Calculated properties

[rVV10] CdI2-type vanadium(IV) telluride, -1.5% biaxial strain in the (0001) plane: net magnetic moment = 0.37 μB per atom
[r2SCAN] trigonal TaW₅N₆ [P3m1]: formation energy = -0.22 eV per atom